formula, symmetry, case, theory, remark, result
CdHfF6, P-3, -, WC, doubtful: it includes the strain energy of another functional's geometry, ΔHf -3.0 eV/atom
Mg2TiCd, P4/mmm, -, DFT-PBEsol, -, bulk elastic modulus 67 GPa
tantalum phosphide, Cmcm, (001) in-plane biaxial strain of +1%, DFT (r2SCAN), -, reflectance at 589 nm 49.65 %; RI at 589 nm 3.337; optical extinction coefficient at a wavelength of 589 nm 2.775; RI at 193 nm 2.182; optical extinction coefficient at a wavelength of 193 nm 2.496
copper indium diselenide, R-3m, (0001) in-plane biaxial strain of +3%, PBEsol+SOC, -, density of states within about 0.2 eV of the Fermi energy 0.500 states/eV per atom; Fermi velocity averaged over the Fermi surface 4.294 10⁵ m/s
Y3Ni2AuAl3, P-62m, -, SevenNet-0 (machine-learned potential), -, elastic stiffness c44 28.61 GPa; ν (Hill average) 0.391; aggregate compressional wave velocity VP 4.246 km/s; polycrystalline transverse sound velocity 1.800 km/s; ΘD (elastic) 226.3 K
Ni2Cu7Sn3, P3m1, at 10 GPa, OFR2, -, density of states within about 0.4 eV of the Fermi energy 0.304 states/eV per atom
SiNH6F, R3m, at 0.5 GPa, HSE06+BSE, -, median energy of optical transitions 8.674 eV
NaTiSe4, P21/c, (010) in-plane biaxial strain of +2%, DFT (r2SCAN), -, E_strain 3.348 meV/atom; mean biaxial stress (tension positive) 1.066 GPa
ordered TiMo0.5W0.5Ag3Al3, Fmmm, -, DFT (r2SCAN), -, density of states within about 0.4 eV of the Fermi energy 0.646 states/eV per atom
C2Cl4N3P, Cmcm, at 1.5 GPa, HSE06+D3, -, calculated band gap Eg 4.8 eV
AuSnSb, P4222, -, DFT (r2SCAN), -, volumetric mass density 9.322 g cm⁻³; average nearest-neighbor distance ⟨dNN⟩ 2.926 Å; lattice constant a 6.790 Å; c lattice constant 6.759 Å
MgCd2Cu2O5, Cm, -, hybrid DFT (HSE06), not the ground state, ΔHf -1.1 eV/atom
AgSbS16F6, C2/c, -, rVV10, -, frequency of the lowest Γ-point optical mode (negative values denote imaginary frequencies) 23.49 cm^-1
LaCuF6, R-3, -, SevenNet-l3i5 (machine-learned potential), doubtful: it relaxed to a cell whose proportions differ from the given one's by over 8%, elastic stiffness c44 27.23 GPa; ν (Hill average) -0.027; aggregate compressional wave velocity VP 2.981 km/s; polycrystalline transverse sound velocity 2.135 km/s; ΘD (elastic) 263.5 K
MoPt3, Pmmm, -, DFT (LDA), doubtful: it includes the strain energy of another functional's geometry, ΔHf -0.3 eV/atom
RhCu5, P2/m, -, MACE-MPA-0 (machine-learned potential), -, shear modulus (VRH average) 53.43 GPa; E_Hill 143.0 GPa; ν (Hill average) 0.339; aggregate compressional wave velocity VP 4.850 km/s; polycrystalline transverse sound velocity 2.396 km/s; ΘD (elastic) 345.0 K
Y3CuO, P4/mbm, -, DFT-PBEsol, -, mean atomic volume 20 Å³/atom
BaMgNH, P63mc, -, PET-MAD-S 1.6 (machine-learned potential), without LO-TO splitting, highest optical phonon frequency at Γ 1431 cm^-1
LiAg2TaSe4, I-4, -4.5% axial strain in the [100] direction, hybrid DFT (HSE06), -, calculated Eg (direct) 2.468 eV; E_strain 4.230 meV/atom; uniaxial tensile stress (negative in compression) -1.063 GPa
RhPdIn2, Fm-3m, -, LAK, -, density of states within about 0.2 eV of the Fermi energy 0.480 states/eV per atom; Fermi velocity averaged over the Fermi surface 7.242 10⁵ m/s
ordered CaSn0.5Si0.5P2, I-4, -, PET-OMAD-S (machine-learned potential), -, ΔHf -0.6 eV/atom
Nb4WMo3, I4/mmm, I4/mmm order with 50% unlike pairs, PET-MAD-S 1.6 (machine-learned potential), -, bulk elastic modulus 150 GPa
Fe2AuNi4, Imm2, -, BEEF-vdW, -, net magnetization 1.1 μB per atom
Pb5HgSe3Te3, P3m1, -, GFN1-xTB (tight binding), -, mean atomic volume 27 Å³/atom